Task: estimate the ωB97M-V//r²SCAN+rVV10 result for the reaction Al(N2H4)2* + 3 F* → Al vacancy + AlF3(N2H4)2(g) at a top Al atom (originally bonded to 3 F and 3 O) on fluorinated α-Al2O3(0001), with 10.2 F per nm² (in a rebuilt form of the surface, 1.37 nm² cell) (remark: not checked against measurements; a state may be metastable; the surface has many rebuilt forms, and lower ones may exist).
Answer: desorption energy of the etch product 6.00 eV

Task: estimate the hybrid DFT (HSE06) result for O-site N near the a-Al2O3/a-InGaZnO4 interface (2.7 Å into the amorphous InGaZnO4 from interface 2, at a site bonded to 1 Ga + 2 In + 1 Zn) (remark: one site in one model; a metastable level; the glass itself may hold the carrier; includes a wider rearrangement of the stack; this method missed its lab check).
Answer: transition level above valence band of amorphous InGaZnO4 (+2/+1) 2.10 eV, transition level below conduction band of amorphous InGaZnO4 (+2/+1) 0.52 eV, transition level above valence band of amorphous Al2O3 (+2/+1) 2.00 eV and transition level below conduction band of amorphous Al2O3 (+2/+1) 3.44 eV

Q: What does RPBE give for Cu substituting for Al at the coincidence interface of RhAl(110) with O-terminated α-quartz SiO2(0001) (one solute atom per 1.25 nm², matched at 10:6 surface cells, rotated by 0°, SiO2 strained by 0.9% and -1.1%) (remark: the same calculation in r2SCAN missed its lab check; an idealized interface, with no sites tried inside the SiO2; the partner has distorted; the conductor would break within itself first; the fracture surfaces are metastable; the bare oxygen-rich face may have a lower form)?
A: The Rice-Wang change in the work of separation per solute atom (negative if embrittling) (solute on the RhAl fracture surface) is -1.36 eV.

Task: estimate the r²SCAN+rVV10 result for the etch reaction MgF2(s) + Htfac(g) → MgF(tfac)(g) + HF(g) (tfac = trifluoroacetylacetonate) of crystalline MgF2 (P42/mnm).
Answer: overall reaction energy per atom removed 3.51 eV

Q: What does ωB97M-V/SMD//B3LYP-D4 give for Si-N bond scission by aqueous H3PO4 in Si(NHSiH3)2(NH2)-NH2 (a model cluster for Si3N4) (3 further explicit waters, etchant at 1 mol/L, associative path) (remark: this method missed its lab check)?
A: The electronic energy of the first intermediate relative to the separated reactants (adduct) is -118.3 kJ/mol, the electronic energy of the second transition state relative to the separated reactants (2 H transfers) is -96.9 kJ/mol, the electronic energy of the second intermediate relative to the separated reactants (adduct) is -139.1 kJ/mol and the electronic energy of the third transition state relative to the separated reactants (Si-N breaks) is -110.9 kJ/mol.

Task: estimate the PBEsol on HSE06 geometries result for interstitial H (charge -1; 2.5 Å into the 4H-SiC from the interface at the Si face (0001) of 4H-SiC; nearest its centre are H at 0.0 Å, Si at 1.7 Å and Si at 1.8 Å) in a stack of nitrided SiO2 on the polar faces of 4H-SiC (remark: atoms' shifts narrowly missed their lab check; one small model of the interface).
Answer: initial-state Si 2p binding-energy shift caused by the defect (one atom 1.7 Å from the defect's centre) -0.49 eV, initial-state Si 2p binding-energy shift caused by the defect (one atom 1.8 Å from the defect's centre) -0.47 eV, initial-state Si 2p binding-energy shift caused by the defect (mean over 2 atoms 1.9 Å from the defect's centre) -0.47 eV, initial-state C 1s binding-energy shift caused by the defect (one atom 2.2 Å from the defect's centre, the lower in value of 2 sorts there) -0.68 eV, initial-state C 1s binding-energy shift caused by the defect (one atom 2.2 Å from the defect's centre, the higher in value of 2 sorts there) -0.51 eV and initial-state C 1s binding-energy shift caused by the defect (mean over 4 atoms 2.3 Å from the defect's centre) -0.57 eV

Q: What does PBE0-D3(BJ)//ωB97X-D3(BJ) give for the gas-phase dissociative electron attachment e⁻ + BCl2(hfac) → BCl2 + hfac⁻ (hfac: hexafluoroacetylacetonato) (remark: not checked against measurements)?
A: The thermochemical threshold energy at 0 K is 1.41 eV.

Task: estimate the DFT (r2SCAN) result for nickel substituting for aluminum at the coincidence interface between Al-terminated θ-CuAl2(001) and O-terminated α-quartz SiO2(0001) (substituting on the most open Al site, one solute atom per 1.08 nm², matched at 3:5 surface cells, rotated by 15°, SiO2 strained by 3.5% and -0.4%) (remark: not checked against measurements; an idealized interface, with no sites tried inside the SiO2; the partner has distorted; may depend strongly on the coverage).
Answer: segregation energy from a substitutional site in bulk CuAl2 (negative if bound) 0.10 eV

Task: estimate the r²SCAN + T-matrix and Boltzmann transport result for As_Te in cubic ZnTe (charge -1, no free-carrier scattering, 1e20 defects/cm³) (remark: this method missed its lab check on dopants that give free carriers; the defect's scattering is probably a little low).
Answer: mean phonon-defect scattering rate from the force-constant change alone (0.5 THz) 0.0080 ns⁻¹, mean phonon-defect scattering rate from the force-constant change alone (1 THz) 0.27 ns⁻¹, mean phonon-defect scattering rate from the force-constant change alone (1.5 THz) 5.6 ns⁻¹ and mean phonon-defect scattering rate from the force-constant change alone (2 THz) 9.4 ns⁻¹

Task: estimate the TASK on r²SCAN geometries result for heavily doped InP (F-43m) with 1.56% substitution of In by Ca ([Ca] = 3.1×10²⁰ cm⁻³) (periodic array of neutral dopants, at the undoped r2SCAN+rVV10 lattice, no spin-orbit coupling) (remark: not checked against measurements).
Answer: Fermi level below the valence band edge (undoped host with as many holes in rigid bands) 0.116 eV and density of states at the Fermi level (undoped host with as many holes in rigid bands) 4e+21 per eV per cm³

Q: What does DFT (r2SCAN) give for a Ga atom (bonded to 4 O; 3.41 Å from the defect) at an O vacancy holding one H (charge +1; as H on metal; the missing O was bonded to 1 In and 2 Zn; nearest metals Zn at 1.9 Å, Zn at 1.9 Å, In at 2.8 Å, Ga at 3.2 Å and Ga at 3.4 Å) in In-Ga-Zn oxide (amorphous, 1:1:2 metal atomic ratio) (remark: not checked against measurements; a learned potential made the glass; without the cell's charged background, about 0.2 eV higher per unit of positive charge; with the core hole its sign may differ)?
A: The initial-state Ga 1s binding-energy shift (relative to its element's mean in the defect-free film) is 0.03 eV and the initial-state Ga 1s binding-energy shift (relative to the same atom without the defect) is 0.04 eV.

Q: What does DFT (r2SCAN) give for a Ga atom (neighbours O at 1.80, 1.89 and 1.90 Å; nearest metal Zn at 2.66 Å; 1.83 Å from the defect) with the most spin in its sphere at an O vacancy with one H 3.4 Å away (charge 0; as H on metal; the missing O was bonded to 1 Ga and 3 Zn; the metals nearest to the vacant site are Zn at 1.7 Å, Ga at 1.8 Å, Zn at 2.0 Å, In at 3.2 Å and Ga at 3.5 Å) in amorphous In-Ga-Zn oxide (In:Ga:Zn = 3:2:1) (remark: not checked against measurements; a learned potential made the glass; this method's Ga and In couplings were 30 to 70% too small in two measured radicals; the isotropic part lacks core polarization; this form is never the stable one in HSE06)?
A: The isotropic ⁶⁹Ga hyperfine coupling is 1606 MHz, the principal ⁶⁹Ga hyperfine value (smallest in size) is 1530 MHz, the principal ⁶⁹Ga hyperfine value (middle in size) is 1535 MHz and the principal ⁶⁹Ga hyperfine value (largest in size) is 1752 MHz.

Task: estimate the r²SCAN+rVV10 result for a surface Ir atom (bonded to 9 Ir, and to Ti of the adsorbate; level with the adsorbate-free surface's top heavy atom) beside intact adsorbed Ti(OMe)4 on pristine Ir(111) (coverage 0.98 per nm²).
Answer: shortest bond length Ir-Ir 2.64 Å, longest bond length Ir-Ir 2.88 Å and bond length Ir-Ti (to the adsorbate) 2.43 Å

Q: What does transition-state theory with Eckart tunneling on CCSD(T)//ωB97X-D3(BJ) give for the vapor-phase conversion of GaHF2 and SiH4 into GaH2F and SiH3F by exchange of ligands (remark: not checked against measurements; its basis overbinds saddles with such heavy atoms, so the barrier is probably too low)?
A: The log10 of the rate constant in cm³ molecule⁻¹ s⁻¹ (100 °C, high-pressure limit) is -16.8, the log10 of the rate constant in cm³ molecule⁻¹ s⁻¹ (200 °C, high-pressure limit) is -16.0, the log10 of the rate constant in cm³ molecule⁻¹ s⁻¹ (300 °C, high-pressure limit) is -15.4 and the log10 of the rate constant in cm³ molecule⁻¹ s⁻¹ (400 °C, high-pressure limit) is -15.0.

Q: What does ωB97M-V//ωB97X-D3(BJ) give for the gas-phase dissociation S(NMe2)2⁻ (in loosely held pieces) → S(NMe2)⁻ + NMe2 (remark: not checked against measurements; the ion is at best metastable)?
A: The dissociation energy at 0 K is 0.46 eV.

Q: What does PBEsol ΔSCF on r²SCAN+rVV10 geometries give for a Si atom (bonded to 2 H, and to 4 Mo of the surface) of intact adsorbed SiH2 on bare Mo(110) (coverage 0.89 per nm²) (remark: not checked against measurements; at best metastable, as a reacted form is lower)?
A: The core-level Si 2p3/2 binding-energy shift (relative to Si bonded to 2 H in gaseous SiH2, after adding the adsorbate-free surface's work function) is -4.40 eV.